Calculated properties

ordered Ge0.5Sn0.5O in No. 99 by rev-vdW-DF2 => atomic volume 16 Å³ per atom
In2B3N3As2 in No. 160, at p = 1.5 GPa by r²SCAN+rVV10 => atomic volume 13 Å³ per atom
RuCuCo intermetallic in No. 44 by PET-OMat-S (machine-learned potential) => G_VRH 83.70 GPa, polycrystalline Young's modulus (Hill) 216.6 GPa, Poisson's ratio (Voigt–Reuss–Hill average) 0.294, polycrystalline longitudinal sound velocity 5.304 km s⁻¹, transverse elastic wave velocity in the polycrystal 2.865 km s⁻¹, elastic-constant Debye temperature TD 414.3 K
ZnTe in Cmcm, on the lattice of MnTe by WC (remark: doubtful) => average DOS within approximately ±0.4 eV of the Fermi level 0.241 states/eV per atom
Bi3SbTe6 in No. 6, uniaxially strained by -2.4% along [100] by optB88-vdW => calculated band gap 0.4 eV
Ru6Rh7Co in P3m1 by PBE => heat of formation 0.0 eV atom⁻¹
indium monosulfide in No. 12 by PBE+D3(BJ) => energy relative to the P63/mmc phase -15.18 meV atom⁻¹
boron antimonide, two-dimensional crystal by PBEsol => electron affinity 4.3 eV
CsAuF2 in R-3m by LDA (remark: doubtful: it relaxed to a cell whose proportions differ from the given one's by over 8%) => calculated min. direct gap 0.280 eV
hafnium niobium oxide HfNbO4 in No. 12 by LAK => calculated band gap 0.5 eV
Re2S2SeTe in P3m1 by rVV10 => atomic volume 21 Å³ per atom
In2GaP2Sb in No. 156 by LDA => atomic volume 26 Å³ per atom
cesium cerium oxide CsCeO2 in No. 123, uniaxially strained by +2% along [001] by LDA => atomic volume 22 Å³ per atom
ZrWMo intermetallic in No. 74, ε_biax = +1% in the (001) plane by PBEsol => unit-cell parameter a 5.371 Å, unit-cell edge length b 5.418 Å, c-axis length 7.468 Å, calculated density 11.34 g/cm³, average nearest-neighbor distance 2.814 Å, min. Mo–1NN distance 2.669 Å
Ga3B3N5As in No. 156, at p = 0.5 GPa by r²SCAN+rVV10 => unit-cell parameter a 2.804 Å, c-axis length 17.64 Å, calculated density 5.344 g/cm³, average nearest-neighbor distance 1.718 Å, min. As–1NN distance 2.440 Å, distance from As to its farthest first-shell neighbor 2.440 Å
Zr6PtGa2 intermetallic in No. 189 by PBEsol => heat of formation -0.6 eV atom⁻¹
θ-tantalum nitride by rev-vdW-DF2 => lowest ω_opt(Γ) (< 0 if imaginary) 519.3 1/cm
titanium orthosilicate in No. 65, ε_biax = +3% in the (001) plane by rigid-ion Morse (force field) => lowest ω_opt(Γ) (< 0 if imaginary) 140.1 1/cm
NaHP2O6 in No. 155 by PBEsol => atomic volume 7 Å³ per atom
α-lithium aluminate in No. 166, ε_biax = +1% in the (0001) plane by GW (G0W0 from PBE) => calculated band gap 8.9 eV
magnesium phosphide Mg3P in No. 221 by rSCAN (remark: doubtful) => mean magnitude of the group velocity on the Fermi surface 8.803 10⁵ m/s
LuYO3 in P3m1 by PBE => directional harmonic mean hole mass ⟨1/mh*⟩⁻¹ 0.882 m₀, G_VRH 40.68 GPa, polycrystalline Young's modulus (Hill) 111.8 GPa, elastic tensor component C11 252.2 GPa, elastic tensor component C12 144.5 GPa
iron tin germanide Fe3SnGe in No. 160 by MACE-MPA-0 (machine-learned potential) => heat of formation 0.0 eV atom⁻¹
RbTl2Bi in Fm-3m by PBEsol => atomic volume 33 Å³ per atom